Computed values

Within the study of a defect in DD-RSH-CAM (with r²SCAN+rVV10's lattice and size correction), a Dy-on-Cs antisite in CsDy5S8 [C2/m, monoclinic] (remark: 4f levels left out) is found to have a distance of the deepest charge transition level from the closer band edge, calculated with DD-RSH-CAM of 1.01 eV.
Zr4Cu2N [Fd-3m, cubic] was studied in r²SCAN, where its ΔEf equals -0.73 eV/atom.
Sc3Mg3In2 [R3m] was studied in r²SCAN+rVV10, where its shear modulus equals 30 GPa and its Young modulus equals 78 GPa.
DyNiSi2 [Cmcm, orthorhombic] was studied in r²SCAN (remark: 4f moments left out), where its net magnetic moment μ equals 0.00 Bohr magnetons per atom.
shandite-type Co3InSnS2 was studied in r²SCAN+rVV10, where its ΔEf equals -0.36 eV/atom.
Within r²SCAN, the (0001) Zr2Fe3Si surface [P6_3/mmc, hexagonal] is found to have a workfunction of 3.55 eV.
Within r²SCAN, the (1 0 0) Ti2RhAl surface [I4/mmm, tetragonal] is found to have a workfunction of 3.99 eV.
The (210) surface of B2 ScMg [Pm-3m] was studied in r²SCAN, where its workfunction equals 3.47 eV.
Within r²SCAN, the (1 0 0) Sc2MgHg surface [Fm-3m, cubic] is found to have a surface energy of 1.25 J/m^2.
Within r²SCAN, a neutral Cu vacancy defect in Cu2GeTeS2 [Imm2, orthorhombic] (Cu-rich) is found to have a ΔEf of 0.22 eV.
As measured, Cu2CdSnS4 (stannite, I-42m) has a band gap of 1.29 eV (direct). As measured, Cu2CdSnS4 (tetragonal, I-42m) has a band gap of 1.4 eV. Within r²SCAN+rVV10, kesterite-type Cu2CdSnS4 is found to have a calculated direct band gap of 0.27 eV and a calculated band-gap energy (incl. SOC) of 0.24 eV.
Nb2B [P-3m1, trigonal] was studied in r²SCAN, where its net magnetic moment μ equals 0.00 Bohr magnetons per atom.
Within RPBE, the (110) surface of RhAs3 [Im-3] (slab: large) is found to have a ΔE_ads(CH3) at the RPBE level of 0.57 eV.
Within r²SCAN, the (10-10) Hf2Fe3Ir surface [P6_3/mmc, hexagonal] (remark: on (10−10), O next to Hf, H to Fe and Hf) is found to have a DFT-r2SCAN reaction barrier for H2O dissociation from the adsorbed molecular precursor of 0.19 eV, an adsorption energy ΔE_ads of H2O dissociated into neighboring fragments, calculated with r2SCAN of -2.59 eV and a transition-state energy ETS for dissociative adsorption of H2O (r²SCAN) of -0.849 eV.
Mg2GeO4 [P4_122, tetragonal] was studied in r²SCAN, where its ΔEf equals -2.54 eV/atom.
MnCu3Si8P12 [P1, triclinic] was studied in HSEsol (remark: the magnetic order is undecided), where its largest atomic magnetic moment equals 4.07 Bohr magnetons, its volume magnetization μ0M equals 0.13 T and its E(lowest non-FM order) − E(FM) equals 2 meV per magnetic atom.